Computed values

At the HSE12 level, Y3La2 (R-3m) shows a near-Fermi-level density of states (DOS, window half-width ≈ 0.2 eV) of 0.905 states/eV per atom.
At the HSE06 level, Ga4InIr5 (P4/mmm) shows a near-Fermi-level density of states (DOS, window half-width ≈ 0.2 eV) of 0.228 states/eV per atom.
At the LDA level, the (001) facet of CoNb (Pnma) (7.5 Å thick) shows a near-Fermi-level density of states (DOS, window half-width ≈ 0.2 eV) of 1.000 states/eV per atom.
According to PBEsol, the (110) surface of Pd3CuIn2 (P4/mmm) (6.9 Å film) (remark: doubtful) has a near-Fermi-level density of states (DOS, window half-width ≈ 0.2 eV) of 0.329 states/eV per atom.
At the HSE06 level, the (101) facet of Mn5V4Nb (P4/mmm) (11.3 Å thick) shows a near-Fermi-level density of states (DOS, window half-width ≈ 0.2 eV) of 0.318 states/eV per atom.
At the optPBE-vdW level, the (10-10) facet of hexagonal Laves phase Ir2Mg (13.4 Å thick) shows a near-Fermi-level density of states (DOS, window half-width ≈ 0.2 eV) of 0.849 states/eV per atom.
At the rMS-RPBEl level, a film with its surfaces parallel to the (110) planes of calcium triphosphide (with a thickness of about 11 Å) shows a near-Fermi-level density of states (DOS, window half-width ≈ 0.2 eV) of 0.402 states/eV per atom.
At the HISS level, the (100) facet of GaInAuCa (C2/m) (5.2 Å thick) shows a near-Fermi-level density of states (DOS, window half-width ≈ 0.2 eV) of 0.432 states/eV per atom.
At the r²SCAN level, the (100) facet of NiPdCo (C2/m) (21.3 Å thick) shows a near-Fermi-level density of states (DOS, window half-width ≈ 0.2 eV) of 0.838 states/eV per atom, a near-E_F spin polarization of -68.41 % and a largest local spin magnetic moment μ_spin of 2.152 μ_B.
According to HSE06, nickel monoboride (I4_1/amd) has a near-Fermi-level density of states (DOS, window half-width ≈ 0.2 eV) of 0.422 states/eV per atom.
At the LDA level, Al3CuCo2 (P4/mmm) shows a near-Fermi-level density of states (DOS, window half-width ≈ 0.2 eV) of 0.405 states/eV per atom.
At the r²SCAN level, the (0001) facet of Ni3Nb (R-3m) (6.4 Å thick) shows a near-Fermi-level density of states (DOS, window half-width ≈ 0.2 eV) of 0.640 states/eV per atom.